Computed values

Formula, Symmetry, Theory, Result
Na₂ZnH₄, #62, r2SCAN, mean Bader charge (Na) 0.86 e; mean Bader charge (Zn) 0.58 e; mean Bader charge (H) -0.58 e
TiNiRhPd, #47, r2SCAN, mean Bader charge (Ti) 1.54 e; mean Bader charge (Ni) -0.15 e; mean Bader charge (Rh) -0.71 e; mean Bader charge (Pd) -0.68 e
CuCd2InSe4, Cm, r2SCAN+rVV10, mean Bader charge (Cu) 0.43 e; mean Bader charge (Cd) 0.78 e; mean Bader charge (In) 1.12 e; mean Bader charge (Se) -0.78 e
ScZr₄Zn₅, #123, r2SCAN, mean Bader charge (Sc) 1.43 e; mean Bader charge (Zr) 1.09 e; mean Bader charge (Zn) -1.16 e
IrPt2Zn6, C2/m, r2SCAN, mean Bader charge (Ir) -0.71 e; mean Bader charge (Pt) -0.94 e; mean Bader charge (Zn) 0.43 e
P₄O₉, #167, r2SCAN+rVV10, mean Bader charge (P) 3.47 e; mean Bader charge (O) -1.54 e
ZrAuAl, #186, r2SCAN, mean Bader charge (Zr) 1.58 e; mean Bader charge (Au) -2.87 e; mean Bader charge (Al) 1.29 e
MnHfSe₄, #10, r2SCAN+rVV10, mean Bader charge (Mn) 1.16 e; mean Bader charge (Hf) 2.07 e; mean Bader charge (Se) -0.81 e
La₃Rh₄Ge₄, #217, r2SCAN, mean Bader charge (La) 1.45 e; mean Bader charge (Rh) -0.80 e; mean Bader charge (Ge) -0.28 e
CdFeCl₁₄, #1, r2SCAN+rVV10, mean Bader charge (Cd) 1.19 e; mean Bader charge (Fe) 1.54 e; mean Bader charge (Cl) -0.19 e
Ra₂HfSnO₆, #225, r2SCAN, mean Bader charge (Ra) 1.61 e; mean Bader charge (Hf) 2.67 e; mean Bader charge (Sn) 2.54 e; mean Bader charge (O) -1.41 e
LaY₅Al₃, #189, r2SCAN, mean Bader charge (La) 0.52 e; mean Bader charge (Y) 1.21 e; mean Bader charge (Al) -2.20 e
Pd₅In, #189, r2SCAN, mean Bader charge (Pd) -0.17 e; mean Bader charge (In) 0.87 e
Sc₈OSe₄S₃, #166, r2SCAN, mean Bader charge (Sc) 1.59 e; mean Bader charge (O) -1.61 e; mean Bader charge (Se) -1.44 e; mean Bader charge (S) -1.78 e
CuInAl₄Se₈, #5, r2SCAN, mean Bader charge (Cu) 0.43 e; mean Bader charge (In) 1.16 e; mean Bader charge (Al) 2.21 e; mean Bader charge (Se) -1.30 e
Rb₈I₃Br₄, #12, r2SCAN+rVV10, mean Bader charge (Rb) 0.80 e; mean Bader charge (I) -0.83 e; mean Bader charge (Br) -0.86 e
Ca₆Al₇, #166, r2SCAN, mean Bader charge (Ca) 1.01 e; mean Bader charge (Al) -0.87 e
Sr2BiSbS5, Cmc21, r2SCAN+rVV10, mean Bader charge (Sr) 1.56 e; mean Bader charge (Bi) 1.33 e; mean Bader charge (Sb) 1.18 e; mean Bader charge (S) -1.13 e
La₂SbN, #62, r2SCAN+rVV10, mean Bader charge (La) 1.68 e; mean Bader charge (Sb) -1.64 e; mean Bader charge (N) -1.72 e
C14H12Br2O2, P-1, r2SCAN+rVV10, mean Bader charge (C) 0.13 e; mean Bader charge (H) 0.06 e; mean Bader charge (O) -1.19 e; mean Bader charge (Br) -0.08 e
PdRhIrO₆, #163, r2SCAN, mean Bader charge (Pd) 1.39 e; mean Bader charge (Rh) 1.63 e; mean Bader charge (Ir) 2.04 e; mean Bader charge (O) -0.84 e
FeTc₂O₈, #12, r2SCAN+rVV10, mean Bader charge (Fe) 1.81 e; mean Bader charge (Tc) 2.59 e; mean Bader charge (O) -0.87 e
Ba2CuO2Se, P4/mmm, r2SCAN, mean Bader charge (Ba) 1.47 e; mean Bader charge (Cu) 0.99 e; mean Bader charge (O) -1.27 e; mean Bader charge (Se) -1.39 e
Y₄ZnN₂S, #187, r2SCAN, mean Bader charge (Y) 1.75 e; mean Bader charge (Zn) -1.48 e; mean Bader charge (N) -2.02 e; mean Bader charge (S) -1.48 e